DFT results

vdW-DF2 run on tBuCOOH adsorbed on bare Ru(0001), molecular adsorption, coverage 0.99 nm⁻² (remark: the same calculation in r2SCAN+rVV10 missed its lab check) finished: adsorption energy (negative if bound) = -0.79 eV
r2SCAN+rVV10 run on monoclinic P21/c Hf₀.₂₅Zr₀.₇₅O₂ doped with 3.12% Ge on the cation sites, cell and ions relaxed to zero stress, single Zr₂₄Hf₇GeO₆₄ SQS cell finished: density = 6.762 g/cm³, effective polar phonon frequency = 348 cm-1
r2SCAN + a Boltzmann size-effect model run on ε-Cu₃Sn (space group #59), (110) top surface, in-plane current perpendicular to [001], single crystal, fully diffuse surfaces, setting with a < b (remark: not checked against measurements; its bulk resistivity comes from a calculation that missed its lab check) finished: square-wire resistivity at 295 K (5 nm wide) = 24.6 μΩ cm, square-wire resistivity at 295 K (10 nm wide) = 15.3 μΩ cm, square-wire resistivity at 295 K (20 nm wide) = 10.5 μΩ cm
HSE06 run on α-quartz silicon(IV) oxide, C_{O} center, charge -1, spin 1/2, about C1 symmetry, nucleus: O with 2 Si at 1.60 to 1.65 Å, 2.81 Å from the atom with the most spin finished: net p spin on the atom (in its PAW sphere) = 0.021 electrons
r2SCAN+rVV10 run on Zn adatom on suspended single-layer 1H-MoS₂ with a single Re_Mo substitution (remark: not checked against measurements) finished: barrier to pass through the sheet from where it lands = 4.06 eV
transition-state theory on HSE06-D3(BJ)//r2SCAN+rVV10 run on amorphous Si3N4 with 4.3 NH2 and 4.3 NH per nm², bis(ethylcyclopentadienyl)ruthenium adsorbed on a full inhibitor layer of butylamine (bound by BuNH2 → C4H11N*; 1.7 per nm²), less one molecule per cell,, 1.16 nm² cell, gas at 10 Pa (remark: not checked against measurements; one patch of a glass that a learned potential made; the slab has a lower form; with estimated vibrations) finished: log10 of the equilibrium fractional coverage by the intact molecule, ignoring reactions (250 °C) = -4.4
RPBE//r2SCAN+rVV10 run on bare (111) face of copper, H2O adsorbed on a full inhibitor layer of aniline (bound by aniline → C6H6N* + ½ H2; 5.4 per nm²), 1.48 nm² surface unit cell (remark: r2SCAN+rVV10 missed its lab check on layers' densities and losses; the reference surface relaxed to a lower form) finished: molecular adsorption energy (negative if bound) = 0.82 eV
HSE06 (partly with r2SCAN force constants) + T-matrix and Boltzmann transport run on cubic indium sesquioxide, Ca_{In} center, 1 × 10²⁰ cm⁻³ defects in the -1 charge state on C2 indium sites, excluding phonon scattering by free carriers (remark: the same calculation in r2SCAN missed its lab check on dopants that give free carriers; the defect's scattering is probably a little low) finished: reduction of the lattice thermal conductivity at 300 K = 3.9 %, added thermal resistivity at 300 K = 3.2 m K/kW
r²SCAN run on Si adatom on fcc Al(111), one per surface cell, 111 Å² surface supercell finished: mean Al-Si bond length between added atoms and the substrate = 2.47 Å
RPBE ΔSCF on r2SCAN+rVV10 geometries run on gaseous methyltrioxorhenium (ReO3Me), Re atom (bonded to 3 O and C), isolated molecule (remark: its lab check passed, but lacked some of these elements; its calibration, in a metal, may not carry over; less sure for a transition metal in a compound) finished: core-level Re 4f7/2 binding energy (from the vacuum level, calibrated to one measured line) = 52.32 eV
r²SCAN run on InGaZnO₄ in the amorphous phase, Ga atom (bonded to 4 O; 3.87 Å from the defect) at interstitial H (charge +1; as a hydroxyl; nearest metals Ga at 2.5 Å, In at 2.6 Å, In at 2.8 Å, Zn at 2.8 Å and Ga at 2.8 Å) (remark: not checked against measurements; a learned potential made the glass; without the cell's charged background, about 0.2 eV higher per unit of positive charge; with the core hole its sign may differ) finished: initial-state Ga 1s binding-energy shift (relative to its element's mean in the defect-free film) = -0.18 eV, initial-state Ga 1s binding-energy shift (relative to the same atom without the defect) = 0.18 eV
r²SCAN run on ZrO₂:Pb (Pca2₁, 6.25% cation-site substitution, 3.12% of O sites vacant for charge balance), cell and ions relaxed to zero stress, single Zr₃₀Pb₂O₆₂ SQS cell (remark: not checked against measurements) finished: Hill bulk modulus = 177 GPa, Hill shear modulus = 93 GPa
rev-vdW-DF2 run on MeOH adsorbed on bare cubic TaN(100), distorted, molecular adsorption, coverage 0.65 nm⁻² (remark: the same calculation in r2SCAN+rVV10 missed its lab check; the thin slab distorts; the surface is metastable, as it has a lower form) finished: adsorption energy (negative if bound) = -1.06 eV
HSE06 on r2SCAN geometries run on amorphous InGaZnO_x (In/Ga/Zn molar ratio 2/1/1), H atom (neighbours Zn at 1.65 Å (which has 3 O), In at 2.04 Å (5 O); nearest O at 2.78 and 2.94 Å) at an O vacancy holding one H (charge +1; as H on metal; the missing O was bonded to 1 In, 1 Ga and 1 Zn; nearest metals Zn at 1.7 Å, In at 2.1 Å, Ga at 2.5 Å, Ga at 3.0 Å and Zn at 3.6 Å) (remark: such values missed their lab check, which had only other elements; a learned potential made the glass; includes a lasting rearrangement of the glass) finished: quadrupole coupling C_Q of ²H = 0.059 MHz, field-gradient asymmetry η = 0.29
LDA run on Co at the Σ7 (321)[-111] symmetric tilt grain boundary in bcc W, substituting for W, 5.32 solute atoms per nm² (remark: the solute changed the boundary's structure; the functionals differ on the solute's moment) finished: magnetic moment of the Co solute = 0.00 μB
r2SCAN+rVV10 run on free-standing HfO₂ slab (parent phase: polar orthorhombic Pca21, orientation: (101), cation layers: 4), [001] polar axis, 1×2 in-plane supercell, 1 extra O²⁻ on the positive surface and 1 missing from the negative surface per 73 Å² (remark: not checked against measurements; it may have no barrier to the lower form; only metastable) finished: mean bond length in cation layer 1 (counted from the polarization's positive face) = 2.046 Å, mean bond length in cation layer 2 (counted from the polarization's positive face) = 2.136 Å, mean bond length in cation layer 3 (counted from the polarization's positive face) = 2.129 Å, mean bond length in cation layer 4 (counted from the polarization's positive face) = 2.060 Å
PBEsol run on Lu-substituted wurtzite AlN (33.3% cation-site substitution), (0001) film, equibiaxial strain -2%, one SQS realization, cell contents Al₃₂Lu₁₆N₄₈ (remark: the same calculation in r2SCAN+rVV10 missed its lab check) finished: electromechanical coupling kt² = 9.3 %
rev-vdW-DF2 run on ScCl3 adsorbed on Al/Sc-terminated Al3Sc(111) finished: zero-point energy change on adsorption = 0.02 eV, net Bader charge on the adsorbate = -0.62 e, work function change on adsorption (one adsorbate per 1.16 nm²) = 0.31 eV, highest harmonic wavenumber of the adsorbate = 288 cm-1
scalar-relativistic r2SCAN run on an isolated pair of neutral C and Kr atoms, lowest electronic state found, relative to the separate atoms (remark: not checked against measurements) finished: interaction energy (0.4 Å apart) = 910.0 eV, interaction energy (0.45 Å apart) = 658.6 eV, interaction energy (0.5 Å apart) = 488.8 eV, interaction energy (0.6 Å apart) = 288.1 eV, interaction energy (0.7 Å apart) = 180.5 eV, interaction energy (0.8 Å apart) = 114.3 eV
ωB97M-V without VV10//ωB97X-D3(BJ) run on gaseous Co(C2H4)2, name: bis(ethylene)cobalt (remark: not checked against measurements; spin-contaminated) finished: mean static electronic polarizability = 13.3 Å³
HSE06 run on tantalum osmium boride Ta₂OsB₂ (space group #128), at the r2SCAN equilibrium geometry finished: mean Fermi velocity = 4.38 ×10⁵ m/s
ωB97M-V/SMD//B3LYP-D4 run on the aqueous cleavage of the Ga-P bond of Ga(OH)2(H2O)-PH2 (a cluster model of GaP) by water, 3 further explicit waters, in pure water, hydrolysis (remark: this method missed its lab check; includes the metal's uptake of water; the metal may hold too few waters) finished: Gibbs energy of the reactant complex relative to the separated reactants (25 °C) = -5.4 kJ/mol, Gibbs energy of the first transition state relative to the separated reactants (H transfer, 25 °C) = 66.6 kJ/mol, Gibbs energy of the intermediate relative to the separated reactants (with the bond whole and no new group other than water on the metal, 25 °C) = 6.6 kJ/mol, Gibbs energy of the product complex relative to the separated reactants (25 °C) = -8.3 kJ/mol
r2SCAN+rVV10 run on Si-substituted anatase TiO₂ (3 Si on Ti sites per 8 formula units), one SQS supercell, lattice and ions fully relaxed (remark: this method missed its lab check; these methods wrongly put other TiO2 phases below rutile) finished: energy relative to the rutile phase = 46.7 meV per formula unit
PBEsol run on ZrO₂:(Sc,Ta) in the polar Pca2₁ phase, on 12.5% and 12.5% of cation sites respectively, zero stress, one Zr₂₄Sc₄Ta₄O₆₄ SQS supercell, best unconstrained minimum-energy path found for switching 32 f.u. (remark: not checked against measurements; the saddle is unconfirmed) finished: switching barrier = 38.2 meV per formula unit
r2SCAN-D4//ωB97X-D3(BJ) run on NCO⁺ + Ga + 2e⁻ fragmentation channel of gas-phase Ga(NCO) under electron ionization (remark: not checked against measurements) finished: thermochemical threshold energy at 0 K = 16.31 eV
PBEsol run on nickel monoaluminide (space group #221), (301)-oriented surface, Al-terminated (100) vicinal, no reconstruction, lowest-energy step termination at mid-range μ in PBEsol, lowest CN = 8 (Al), Al step excess of −0.5 atoms per period over bulk and terrace contributions (remark: not checked against measurements) finished: surface energy (chemical potentials midway between the pure elements' limits) = 2.09 J/m²
HSE06 on r2SCAN+rVV10 geometries run on wurtzite GaP, 180° domain wall, (101̄0) wall plane, m-plane IDB*, -3% basal-plane biaxial strain (remark: not checked against measurements) finished: wall energy = 282.9 mJ/m², barrier for the whole wall to move one step = 611.3 mJ/m²
rev-vdW-DF2//r2SCAN+rVV10 run on Pd(111) at zero adsorbate coverage, etch step CF4(g) → CF3 (on 1 Pd) + F (on 3 Pd) (CF4 breaking its C-F bond), surface unit cell of 1.05 nm² (remark: not checked against measurements; its electronic state is in doubt) finished: activation barrier (from the adsorbed state) = 2.29 eV, transition-state energy (relative to the separated reactants) = 2.15 eV, reverse barrier = 1.79 eV, overall barrier (largest rise from any state to a later one) = 2.29 eV
r2SCAN+rVV10 run on vacuum-separated ZrO₂ (001) slab containing 6 cation layers and constructed from the monoclinic structure (space group P21/c), added O coverage of 2 per 27 Å² on each face, bound as peroxide (remark: not checked against measurements) finished: mean bond length in cation layer 1 (counted from the surface, mean of both faces) = 2.119 Å, mean bond length in cation layer 2 (counted from the surface, mean of both faces) = 2.137 Å, mean bond length in cation layer 3 (counted from the surface, mean of both faces) = 2.139 Å
r²SCAN run on amorphous Ga-Zn mixed oxide with a molar Ga-to-Zn ratio of 5:1, Ga atom (bonded to 4 O; 3.22 Å from the defect) at interstitial H (charge -1; as H on metal; nearest metals Ga at 1.6 Å, Ga at 2.4 Å, Ga at 2.9 Å, Ga at 3.0 Å and Zn at 3.1 Å) (remark: not checked against measurements; a learned potential made the glass; usually not the lowest form at this charge; without the cell's charged background, about 0.2 eV higher per unit of positive charge; with the core hole its sign may differ) finished: initial-state Ga 1s binding-energy shift (relative to its element's mean in the defect-free film) = 0.30 eV, initial-state Ga 1s binding-energy shift (relative to the same atom without the defect) = -0.08 eV
PBEsol on HSE06 geometries run on 4H-carborundum, Fᵢ-B_{C} associate, 4H polytype, charge +1, spin 1/2, on the quasi-cubic site of C, about Cs symmetry, nucleus: Si with 1 F at 1.68 Å and 3 C at 1.82 to 1.84 Å, 2.96 Å from the atom with the most spin (remark: the isotropic part lacks core polarization) finished: isotropic ²⁹Si hyperfine coupling a = -7.22 MHz, axial ²⁹Si hyperfine coupling b (A∥ = a + 2b) = -1.25 MHz
rev-vdW-DF2 on r2SCAN+rVV10 geometries run on one Co atom on free-standing graphene with a divacancy whose 4 rim atoms are each terminated by one H (remark: not checked against measurements; a trap on the path costs more to leave; assumes that the spin changes freely) finished: barrier to pass through the sheet from where it lands = 0.28 eV